formula & space group & case & theory & result \\
\hline
Ag2GeTe3 & Cmc2_1 & temperature: 600, bands: hse06, carriers: holes, doping: 19 & AMSET without the carriers' screening of phonons (r2SCAN's bands fitted to HSE06's, with spin-orbit coupling) & relative contribution of polar optical phonons to hole scattering in the pure crystal at 600 K 85 %; intrinsic hole–polar-phonon scattering rate at 600 K 34.5 per ps; AMSET electrical conductivity at 600 K for a hole concentration of 10¹⁹ cm⁻³ 93 S/cm; S (AMSET, p = 10¹⁹ cm⁻³, T = 600 K) 335 μV K⁻¹ \\
BaSn3S4 & Pm & - & AMSET without the carriers' screening of phonons (r2SCAN's bands fitted to HSE06's, with spin-orbit coupling) & relative contribution of polar optical phonons to hole scattering in the pure crystal at 600 K 96 %; p-type power factor anisotropy at 600 K (AMSET, best-axis peak over worst-axis value at the same doping) 11.1; AMSET best-axis power factor S²σ at optimal hole doping at 600 K 8.2 μW/(cm K²); AMSET electrical conductivity at 600 K for a hole concentration of 10¹⁹ cm⁻³ 29 S/cm; hole drift mobility μ computed using AMSET at a carrier density of 10¹⁹ cm⁻³ and 600 K 18 cm²/Vs \\
MgHgCd2Se4 & I-42m & - & AMSET without the carriers' screening of phonons (r2SCAN's bands fitted to HSE06's, with spin-orbit coupling) & relative contribution of polar optical phonons to hole scattering in the pure crystal at 600 K 96 %; p-type power factor anisotropy at 600 K (AMSET, best-axis peak over worst-axis value at the same doping) 1.1; AMSET best-axis power factor S²σ at optimal hole doping at 600 K 8.4 μW/(cm K²); AMSET electrical conductivity at 600 K for a hole concentration of 10¹⁹ cm⁻³ 11 S/cm; hole drift mobility μ computed using AMSET at a carrier density of 10¹⁹ cm⁻³ and 600 K 7 cm²/Vs \\
Rb2Zn3Sn2Sb6 & I-43m & temperature: 600, bands: hse06, carriers: holes, doping: 19 & AMSET without the carriers' screening of phonons (r2SCAN's bands fitted to HSE06's, with spin-orbit coupling) & relative contribution of polar optical phonons to hole scattering in the pure crystal at 600 K 74 %; intrinsic hole–polar-phonon scattering rate at 600 K 40.1 per ps; AMSET electrical conductivity at 600 K for a hole concentration of 10¹⁹ cm⁻³ 78 S/cm; S (AMSET, p = 10¹⁹ cm⁻³, T = 600 K) 487 μV K⁻¹ \\